{"formula": "Hf0.5Zr0.5O2 in the tetragonal P42/nmc structure with Al replacing 6.25% of the cations, charge-balanced by vacancies on 1.56% of the O sites", "case": "in-plane lattice fixed to the polar phase's (111) plane at -1% biaxial strain, most stable orientation of this phase, one Hf15Zr15Al2O63 special quasirandom structure", "xc": "GGA-PBEsol", "remark": "the same calculation in r2SCAN+rVV10 missed its lab check; the tetragonal cell is distorted, and is tetragonal only on average", "energy difference from the polar Pca2_1 film, E − E_film(Pca2_1) [meV per formula unit]": 3.7}
{"formula": "P_Al substitution at the Σ3 (111)[1-10] STGB in CsCl-type NiAl", "case": "with 1.76 solute atoms per square nanometre", "xc": "LAK + Landauer transport", "remark": "the same calculation in r2SCAN missed its lab check on pure metals' clean boundaries; may not be converged", "increase in resistance-area product over the clean boundary [fΩ m²]": 0.092, "RA product [fΩ m²]": 0.809, "average electron reflection coefficient [%]": 46.6, "area-normalized Landauer conductance [×10¹⁵ S/m²]": 0.5760}
{"formula": "gas-phase addition pathway from WO2Cl2 + CH4 to W(CH3O)(OH)Cl2", "xc": "transition-state theory with Eckart tunneling on r2SCAN-D4//ωB97X-D3(BJ)", "remark": "not checked against measurements; needs a change of spin, so may be far slower; may be far slower at low pressure; a path in another spin may be far faster; strong spin-orbit coupling is left out", "log10(k∞/cm³ molecule⁻¹ s⁻¹) at 100 °C on the singlet surface": -64.3, "log10(k∞/cm³ molecule⁻¹ s⁻¹) at 200 °C on the singlet surface": -53.4, "log10(k∞/cm³ molecule⁻¹ s⁻¹) at 300 °C on the singlet surface": -46.3, "log10(k∞/cm³ molecule⁻¹ s⁻¹) at 400 °C on the singlet surface": -41.2}
{"formula": "wurtzite ZnO doped with 25% Cd on the cation sites", "case": "film orientation (0001), +1% biaxial strain, single quasi-random Zn36Cd12O48 supercell, mono-domain", "xc": "GGA-PBEsol", "remark": "not checked against measurements; the gap is narrow, which makes responses unsure", "piezoelectric stress coefficient e33 [C/m2]": 1.50, "piezoelectric stress coefficient e31 [C/m2]": -0.57, "piezoelectric stress coefficient e15 [C/m2]": -0.47, "thin-film piezoelectric stress constant e31,f (clamped) [C/m2]": -1.49}
{"formula": "BN", "sg": "F-43m", "case": "interstitial Ta, with the pure elements as reservoirs", "xc": "rev-vdW-DF2 with HSE06 band edges", "remark": "a lower state may be missing; not converged with the cell's size; not checked against measurements", "formation energy (EF = Eg/2) [eV]": 19.17, "most stable charge state with the Fermi level at midgap [e]": 1}
{"formula": "YAG (Y3Al5O12)", "case": "substitutional arsenic on the yttrium site, using elemental reference phases for the atomic chemical potentials", "xc": "r2SCAN with HSE06 band edges", "remark": "not checked against measurements", "formation energy (EF = Eg/2) [eV]": 8.70, "most stable charge state with the Fermi level at midgap [e]": 0.00}
{"formula": "orthorhombic IrSi", "sg": "Pnma, no. 62", "case": "C at a vacancy trap on the Ir sublattice", "xc": "RPBE on rescaled r2SCAN geometries", "remark": "not checked against measurements", "log10 of the vacancy concentration per host atom required to trap 50% of the C at 100 °C": -6.3, "log10 of the vacancy concentration per host atom required to trap 50% of the C at 400 °C": -3.6, "log10 of the vacancy concentration per host atom required to trap 50% of the C at 800 °C": -2.3}
{"formula": "SiHCl3 adsorbed on dried amorphous SiO2, with strained, exposed Si and 1.4 free OH per nm²", "case": "coverage 0.69 per nm², reacted: split into SiCl3 (on O) and H (on Si), 1 Si-H bond opened", "xc": "ωB97M-V//r2SCAN+rVV10", "remark": "the same calculation in r2SCAN+rVV10 missed its lab check; one small patch, and a learned potential made the glass; the surface is metastable, as it has a lower form; other products may be lower", "reactive chemisorption energy, gas-phase reference (negative = exothermic) [eV]": -1.84}